At the RPBE on rescaled r²SCAN geometries level, C trapped at a vacancy of Pd in Pd2Si in P-62m (the lowest of the inequivalent Pd sites, C next to 2 Si and 2 Pd, including the vacancy's formation, C taken from CH4 with release of H2, removed Pd referred to the pure element) (remark: not checked against measurements) shows a solution energy without ZPE correction of 5.07 eV and a ZPE-corrected solution energy (ZPE from r2SCAN) of 4.51 eV. At the r²SCAN level, Ge_i in a-SiBCN:H (8% H) (q = 0, ensemble mean over amorphous models, lowest-energy site in each) (remark: the glass is a bond-switching model; the guest binds to a flaw of the glass in some cells) shows a Bader charge of Ge of 0.87 e and a total magnetic moment of 0.0 Bohr magnetons. At the r²SCAN with HSE06 band edges level, Ir<sub>Zn</sub> in ordered inverse spinel zinc orthostannate in P4<sub>1</sub>22 (Wyckoff site 4a, coordination number 6 with O ligands, mean distance 2.13 Å, optimal growth conditions for this dopant, elemental-referenced chemical potentials 0 eV (Ir) and -1.86 eV (Zn)) (remark: not checked against measurements) shows a formation energy in the +2 charge state with the Fermi level at the valence band maximum of -3.18 eV, a formation energy in the +1 charge state with the Fermi level at the valence band maximum of -1.68 eV and a defect formation energy at mid-gap of -0.05 eV. At the HSE level, vanadium on the Hf site in hafnon (hafnium silicate) (charge -1, spin 1, about Cs symmetry, nucleus: Si with 4 O at 1.62 to 1.63 Å, 2.85 Å from the atom with the most spin) shows a ∫(ρ↑ − ρ↓) dV over the atom's Voronoi cell of 0.000 electrons. According to HSE, the (Mg<sub>Ga</sub> + Mn<sub>Ga</sub>) complex in gallium nitride (charge -1, spin 2, about Cs symmetry, nucleus: N with 1 Mn at 1.89 Å, 2 Ga at 1.92 Å and 1 Mg at 2.09 Å, 1.89 Å from the atom with the most spin) has a ¹⁴N A-tensor eigenvalue of smallest magnitude of -0.05 MHz, a ¹⁴N A-tensor eigenvalue of intermediate magnitude of 1.02 MHz, a ¹⁴N hyperfine A-tensor eigenvalue with the largest absolute value of -5.87 MHz and a core spin-polarisation contribution to the ¹⁴N Fermi contact term of 1.30 MHz. According to r²SCAN ΔSCF on r²SCAN+rVV10 geometries, a C atom (in C4H10OSi; bonded to 3 H and O) of the adsorbed product of the step O-H* + O-Si(nPr)(OMe)2* → (O)2Si(nPr)(OMe)* + MeOH (earlier: Si(nPr)(OMe)3 binds at O-H and loses OMe as MeOH) on a-SiO<sub>2</sub> (4.1 OH/nm²) (0.69 nm⁻² coverage) (remark: not checked against measurements; one small patch, and a learned potential made the glass; the surface is metastable, as it has a lower form; the product may have lower forms) has a core-level C 1s binding-energy shift (relative to C bonded to 3 H and O in gaseous Si(nPr)(OMe)3, a mean over 3 such atoms) of 0.32 eV, an initial-state part of the C 1s shift (relative to C bonded to 3 H and O in gaseous Si(nPr)(OMe)3, a mean over 3 such atoms) of 0.93 eV and a final-state (screening) part of the C 1s shift (relative to C bonded to 3 H and O in gaseous Si(nPr)(OMe)3, a mean over 3 such atoms) of -0.61 eV. At the rev-vdW-DF2 on r²SCAN+rVV10 geometries level, the reaction Si-O + H2S → Si-SH + H-O of one molecule with one Si-O bond in organosilicate glass (SiCOH) with one methyl group to three Si (modelled as Si30C10O55H30) (lowest found in a search over such bonds) (remark: the same calculation in r2SCAN+rVV10 missed its lab check on reaction energies; the glass is a bond-switching model) shows a reaction energy relative to the gas-phase molecule and the pristine glass (negative = exothermic) of -0.05 eV. According to PBEsol ΔSCF on r²SCAN+rVV10 geometries, a Ti atom (bonded to 4 Cl, and to Co of the surface) of intact adsorbed TiCl4 on pristine cobalt (0001) substrate (1.19 nm⁻² coverage) (remark: not checked against measurements; about the mean of a spin-split line; less sure for a transition metal in a compound) has a shift in Ti 2p3/2 core ionisation energy (binding energy plus adsorbate-free surface work function) relative to titanium attached to 4 Cl in TiCl<sub>4</sub> gas of -5.02 eV. At the rev-vdW-DF2 level, an ordered monolayer of the thiol C18H38S (R-SH → RS* + ½ H2, R = octadecyl) on pristine (0001) facet of Re (Γ = 4.36 molecules nm⁻², 2/cell) shows a count of tail torsion angles in the gauche state of 0 per cell, an average number of molecule–surface bonds of 3 per molecule and an avg. bond length, adsorbate S to substrate Re of 2.53 Å. At the r²SCAN+rVV10 level, an O vacancy with added 2 H near the interface of amorphous Al2O3 on SnO(001) (2.7 Å from interface 1 on the SnO side) (remark: one site in one model; one charge is only metastable; the passivant doesn't stay bonded at the defect; includes a wider rearrangement of the stack; the same calculation in HSE06 missed its lab check) shows a trap energy E<sub>T</sub> − E<sub>V</sub> for the +4/+3 transition, with respect to the SnO valence band of 0.89 eV, a trap energy E<sub>T</sub> − E<sub>V</sub> for the +3/+2 transition, with respect to the SnO valence band of -0.57 eV, a trap energy E<sub>T</sub> − E<sub>V</sub> for the +2/+1 transition, with respect to the SnO valence band of 0.57 eV and a trap energy E<sub>T</sub> − E<sub>V</sub> for the +1/0 transition, with respect to the SnO valence band of 0.56 eV. At the r²SCAN+rVV10 level, Si(111), with one F on each top Si atom, after adsorbing 10.4 F per nm² (1.15 nm² cell) (remark: a rebuilt layer, which a real surface needn't reach) shows an average Bader charge on added F atoms coordinated to 1 Si of -0.86 e and a mean F-Si bond length for added F bonded to 1 Si of 1.583 Å. At the PBEsol + non-self-consistent spin-orbit coupling on rescaled r²SCAN geometries level, a free-standing 1.17 nm thick (111) film of hafnium nitride in Fm-3m (thickness 9 atomic layers, two Hf-terminated surfaces, T = 300 K, I ∥ [1-21]) (remark: not checked against measurements; functionals differ widely on its moments) shows a ballistic conductance per unit width of 13.6 G₀/nm, a ballistic electrical conductance divided by cross-section area of 0.906 ×10¹⁵ S/m², a specific ballistic conductance (G/A) divided by its bulk value of 0.785 and a ratio of electrical conductivity to that of the bulk for a common constant relaxation time of 0.256. At the ωB97X-D3(BJ) level, the transition state of the gas-phase abstraction Pt(CH3)3Cp + NH2 → Pt(CH2)(CH3)2Cp + NH3 (doublet path) shows a C···H separation in the bond undergoing cleavage of 1.28 Å, a C-H Mayer bond order (breaking bond) of 0.62, a length of the developing nitrogen–hydrogen bond of 1.33 Å and a Mayer bond order between the bond-forming N and H atoms of 0.47. At the r²SCAN+rVV10 level, the reaction Si-O + CH3OH → Si-OCH3 + H-O of one molecule with one Si-O bond in amorphous La2Si2O7 (at one 1.64 Å bond picked as typical, with the attacked Si bonded to 4 O, and the leaving O to 1 Si and 2 La at angles of 86° and 165° to the bond, in the product) (remark: a learned potential made the glass; other bonds change too; the molecule splits at another bond first) shows a d(Si–O) between the attacked and leaving atoms of 3.42 Å, a distance between the attacked Si and the O of the molecule of 1.67 Å, a separation between the incoming molecule's O and the transferred H of 2.72 Å and a distance between the leaving O and the transferred H of 0.97 Å. At the HSE level, the (Al<sub>Ge</sub> + N<sub>O</sub>) complex in α-quartz germanium dioxide in P3<sub>1</sub>21 (charge 0, spin 1, about C1 symmetry, nucleus: O with 2 Ge at 1.73 to 1.74 Å, 2.68 Å from the atom with the most spin) shows an oxygen-17 hyperfine interaction tensor eigenvalue closest to zero of -5.93 MHz, a ¹⁷O principal hyperfine coupling constant (middle by magnitude) of -7.25 MHz, a largest-magnitude principal value of the ¹⁷O hyperfine tensor of -13.6 MHz and a core spin-polarisation contribution to A<sub>iso</sub>(¹⁷O) of 1.80 MHz. According to LAK on r²SCAN geometries, a Zn atom (neighbours O at 1.93, 1.96 and 2.00 Å; nearest metal Zn at 2.86 Å; 1.95 Å from the defect) at an O vacancy with one H 3.9 Å away (charge 0; as H on metal; the missing O was bonded to 1 In and 3 Zn; the metals nearest to the vacant site are In at 1.9 Å, Zn at 1.9 Å, In at 2.4 Å, In at 2.6 Å and Zn at 3.2 Å) in amorphous In-Zn oxide (In:Zn = 1:2) (remark: not checked against measurements; a learned potential made the glass; it may ionize in a larger cell; the isotropic part lacks core polarization; this form is never the stable one in HSE06) has an A<sub>iso</sub>(⁶⁷Zn) of 215 MHz, a smallest-magnitude principal component of the zinc-67 hyperfine interaction of 206 MHz, a principal ⁶⁷Zn HFCC (middle in magnitude) of 208 MHz and a principal ⁶⁷Zn HFCC (largest in magnitude) of 232 MHz. At the r²SCAN level, a Si dangling bond (backed by two Si and one Ge, a centre of the Pb family) with P in place of the Si near the interface of SiO2 on Si0.75Ge0.25(001) strained to Si (0.9 Å into the Si0.75Ge0.25 from interface 1) (remark: one site in one model; not checked against measurements) shows a passivation reaction energy (negative if exothermic) exchanging atoms with black P and Si (Fermi level at mid-gap of Si0.75Ge0.25) of -1.53 eV. At the HSE level, Si<sub>B</sub> in h-boron nitride in P6<sub>3</sub>/mmc (at the measured lattice, charge 0, spin 1/2, about C3v symmetry, nucleus: N with 3 B at 1.45 Å, 3.8 Å from the atom with the most spin, mean of 6 alike) shows a ¹⁴N A-tensor eigenvalue of smallest magnitude of 0.54 MHz, a ¹⁴N A-tensor eigenvalue of intermediate magnitude of 0.57 MHz, a ¹⁴N hyperfine A-tensor eigenvalue with the largest absolute value of 1.07 MHz and a core spin-polarisation contribution to the ¹⁴N Fermi contact term of 0.00 MHz. At the RPBE ΔSCF on r²SCAN+rVV10 geometries level, a surface Ru atom (bonded to 9 Ru, and to O of the adsorbate; 0.1 Å above the adsorbate-free surface's top heavy atom; one of 3 alike) beside intact adsorbed Ti(OiPr)4 on pristine ruthenium (0001) substrate (0.63 nm⁻² coverage) (remark: its lab check passed, but had no case like this) shows an E<sub>B</sub>(Ru 3d5/2) (E<sub>F</sub> = 0, calibrated to one experimental line) of 279.82 eV and a Ru 3d5/2 relative binding energy (substrate line set to zero) of -0.17 eV. At the LAK ΔSCF on r²SCAN geometries level, a Ga atom (neighbours O at 1.86, 1.88, 1.89, 1.97 and 1.98 Å; nearest metal Ga at 2.88 Å; 3.97 Å from the defect) at an O vacancy (charge +2; the missing O was bonded to 2 In and 1 Ga; nearest metals In at 2.1 Å, In at 2.7 Å, Ga at 3.0 Å, Ga at 3.0 Å and Ga at 3.2 Å) in In-Ga-O in the amorphous phase (In:Ga at. ratio 1:1) (remark: not checked against measurements; a learned potential made the glass; includes a lasting rearrangement of the glass; without the cell's charged background, about 0.2 eV higher per unit of positive charge) shows a ΔBE(Ga 2p) relative to the Ga mean in the defect-free film of -0.40 eV. According to r²SCAN, an O atom (bonded to 3 In; 3.15 Å from the defect) at an O vacancy holding one H (charge -1; as H on metal; the missing O was bonded to 3 In; nearest metals In at 1.7 Å, In at 1.9 Å, In at 2.2 Å, In at 3.3 Å and In at 3.7 Å) in amorphous In-Zn oxide (In:Zn = 2:1) (remark: not checked against measurements; a learned potential made the glass; it may ionize in a larger cell; metals trap two of the electrons, and in HSE06 such forms are almost never as stable as charge +1; without the cell's charged background, about 0.2 eV higher per unit of positive charge; with the core hole its sign may differ) has an initial-state ΔBE(O 1s) vs. the O mean in the defect-free film of -0.35 eV and an initial-state oxygen 1s core-electron binding energy minus that of the same atom without the defect of -0.19 eV. According to r²SCAN+rVV10, the reaction Hf(NMe2)3* → Hf(NMe2)2* + NMe2* (further dissociation; following Hf(NMe2)4 → Hf(NMe2)3* + NMe2*; the grafted Hf is bonded to one N of the surface) on bare cubic TaN(100), distorted (surface cell area 1.54 nm²) (remark: not checked against measurements; its electronic state is in doubt; the ideal slab's distortion is peculiar to this cell) has an activation barrier of 1.40 eV and a reverse barrier of 0.34 eV. At the r²SCAN level, crystalline BAs (F-43m) containing 6.25 Sn_B impurities per hundred B sites (2.3×10²¹ cm⁻³) (neutral dopants in a periodic supercell, undoped r2SCAN lattice parameters, without SOC) (remark: the same calculation in HSE06 missed its lab check) shows a rigid-band conductivity effective mass of the pure host at the same free-electron density of 0.404 mₑ and an unscreened intraband plasma energy ħω_p of the dopant-free host with the Fermi level rigidly shifted to the same electron density of 2.79 eV. According to r²SCAN ΔSCF, an N atom (bonded to 5 Ta at 2.02 to 2.32 Å; 2.3 Å from the defect's centre; 1.4 Å into the electrode from the electrode's outer plane) at interstitial O (3.2 Å into the electrode from the electrode's outer plane) in a stack of amorphous HfO2 between TaN(001) electrodes with 4.8 more O per nm² (remark: atoms' shifts narrowly missed their lab check; one small model of the interface; the stack has a lower, rebuilt form; includes a wider rearrangement of the stack) has a N 1s core-electron binding energy (CEBE) from the Fermi level, with one-line calibration to experiment of 396.94 eV and a N 1s XPS chemical shift from the mean line of the electrode interior in the defect-free stack of -1.08 eV. At the DD-PBE0 on HSE06 geometries level, Ag<sub>Si</sub> in 4H-silicon carbide (4H polytype, charge -1, spin 1, on the hexagonal site of Si, about C3v symmetry, nucleus: C with 3 Si at 1.80 to 1.81 Å and 1 Ag at 2.13 Å, 3.53 Å from the atom with the most spin) shows an isotropic ¹³C hyperfine coupling constant of -3.32 MHz, a dipolar part of the ¹³C hyperfine interaction, (A∥ − A<sub>iso</sub>)/2 of -0.72 MHz and a ∫(ρ↑ − ρ↓) dV over the atom's Voronoi cell of 0.023 electrons. According to DD-r²SCAN, N<sub>O</sub> in cuprite (cuprous oxide) (total spin moment of 2 μB in the +1 charge state and 1 μB in the 0 charge state) (remark: such values missed their lab check) has an E<sub>em</sub>^vert (e⁻ capture, initial q = +1) of 1.95 eV, a vertical photoionisation energy for electron release from charge state 0 of 2.08 eV, a vertical transition energy for radiative hole capture, initial charge state 0 of 0.06 eV and a Franck-Condon photoionization energy for hole release from charge +1 of 0.20 eV. At the r²SCAN+rVV10//rev-vdW-DF2 level, the reaction Ti(CH3CH(CH3)O)* → Ti(CH3C(CH3)O)* + H* on Si/Ti-terminated C54-TiSi2(131) (axes a < b < c) (remark: the same calculation in rev-vdW-DF2 missed its lab check) shows an activation energy from the adsorbed reactant of 1.01 eV. At the DD-r²SCAN level, C<sub>Al</sub> in aluminum nitride (total spin moment of 1 μB in the 0 charge state and 0 μB in the -1 charge state) (remark: such barriers missed their lab check, and real ones can be far lower) shows an electron capture barrier E<sub>b</sub> (classical, CCD, initial charge state q = 0) of 0.02 eV, a Marcus electron-capture barrier, q = 0 of 0.01 eV and a Marcus activation energy for hole capture by the defect in charge state -1 of 1.15 eV. At the binary-encounter-Bethe (BEB) theory on G0W0 levels//ωB97X-D3(BJ) level, gaseous B(O)Me (name: methyloxoboron) (remark: not checked against measurements) shows an energy of the electron-impact ionisation cross-section maximum of 83 eV. According to r²SCAN, the N-O pair (N off-centre on a vacant Ni site and O off-centre on a vacant Ni site) in nickel monosilicide in Pnma (MnP prototype, 96 sites in the supercell, d = 2.67 Å, site distance 3.85 Å, common host neighbours: 1, 3 Si + 1 Ni around N, 3 Si around O) has an excess relaxation volume of the pair over the two separated defects combined of -0.2 Å3, a max. displacement of a matrix atom of 0.46 Å, a Bader charge on N of -2.20 e, a minimum N-Si distance of 1.78 Å, an offset Δr(N) from the lattice site of 1.04 Å and a Bader charge on O of -1.73 e. At the transition-state theory on r²SCAN+rVV10 level, the etch step CHF3(g) → CHF (on 1 Ni) + 2 F (each on 1 Al) (CHF3 breaking its C-F bond) on adsorbate-free NiAl(110) (surface unit cell of 0.92 nm²) (remark: not checked against measurements; its electronic state is in doubt) shows a log10 of the reaction rate per free site (s⁻¹) from the gas at 1 Torr and 25 °C of -10.0, a log10 of the reaction rate per free site (s⁻¹) from the gas at 1 Torr and 250 °C of -4.0, a log10 of the reaction rate per free site (s⁻¹) from the gas at 1 Torr and 600 °C of -0.5, a log10 of the rate constant (s⁻¹) from the adsorbed state at 25 °C of -2.6 and a log10 of the rate constant (s⁻¹) from the adsorbed state at 250 °C of 4.3. At the HSE06 on r²SCAN geometries level, an O atom (bonded to 4 In at 2.15 to 2.24 Å) in In-Zn-O in the amorphous phase (In:Zn at. ratio 5:1) (quenched, defect-free, sample ID 4) (remark: such values missed their lab check; a learned potential made the glass) shows a C_Q (e²qQ/h) of ¹⁷O of 1.28 MHz.